Simulation summary

DFT-PBEsol predicts that orthorhombic Ni6GeSi5 (#25) (under biaxial strain of -2.4% in the (001) plane) has a longest distance from Si to its first shell of neighbours of 2.686 Å and a strain normal to the (001) plane of 1.771 %.

DFT-PBE predicts that monoclinic GeSiN2O (#8) (under biaxial strain of +1.5% in the (001) plane) has a longest distance from Si to its first shell of neighbours of 1.772 Å and a strain normal to the (001) plane of -0.426 %.

DFT (LDA) gives W2MoSi6 (C222) (-1.2% biaxial strain in the (010) plane) a longest distance from Si to its first shell of neighbours of 2.685 Å and a strain normal to the (010) plane of 0.672 %.

DFT-PBEsol predicts that Gd2GeSi (Amm2) (+1.6% biaxial strain in the (001) plane) has a longest distance from Si to its first shell of neighbours of 2.584 Å and a strain normal to the (001) plane of -0.634 %.

DFT-PBEsol predicts that α-zirconium monosilicide (under biaxial strain of +3% in the (001) plane) has a longest distance from Si to its first shell of neighbours of 2.931 Å and a strain normal to the (001) plane of -1.513 %.

DFT-PBEsol gives triclinic silica (#1) a longest distance from Si to its first shell of neighbours of 1.652 Å.

DFT-PBEsol gives orthorhombic PtPdSi2 (#31) (under biaxial strain of +1.6% in the (100) plane) a longest distance from Si to its first shell of neighbours of 2.827 Å and a strain normal to the (100) plane of -2.040 %.

DFT-PBEsol predicts that orthorhombic TiNiSi4 (#22) (at a pressure of 20 GPa) has a longest distance from Si to its first shell of neighbours of 2.571 Å and a change in volume of -10.27 %.

DFT-PBE gives monoclinic SnSi2O6 (#5) (-1% axial strain in the [100] direction) a longest distance from Si to its first shell of neighbours of 1.641 Å and a mean transverse strain of 0.253 %.

DFT-PBEsol predicts that ZrTi7Si8 (Amm2) (-2.4% biaxial strain in the (100) plane) has a longest distance from Si to its first shell of neighbours of 3.004 Å and a strain normal to the (100) plane of 2.455 %.

DFT-PBEsol predicts that orthorhombic HfTi3Si4 (#47) has a longest distance from Si to its first shell of neighbours of 2.896 Å.

DFT-PBEsol gives monoclinic SnSiO4 (#3) (under biaxial strain of -1.6% in the (100) plane) a longest distance from Si to its first shell of neighbours of 1.661 Å and a strain normal to the (100) plane of 1.092 %.

DFT (r2SCAN) gives monoclinic Si11C (#6) (under biaxial strain of -1% in the (001) plane) a longest distance from Si to its first shell of neighbours of 2.424 Å and a strain normal to the (001) plane of 0.404 %.

DFT-PBE predicts that orthorhombic Mo10Ge3Si3 (#42) (-1.2% axial strain in the [100] direction) has a longest distance from Si to its first shell of neighbours of 2.797 Å and a mean transverse strain of 0.307 %.

DFT-PBE gives monoclinic Si7C4Ge3 (#8) (+1.5% axial strain in the [001] direction) a longest distance from Si to its first shell of neighbours of 2.032 Å and a mean transverse strain of -0.509 %.

DFT-PBE predicts that HfTiSi4 (Amm2) (-0.75% uniaxial strain along [100]) has a longest distance from Si to its first shell of neighbours of 2.809 Å and a mean transverse strain of 0.219 %.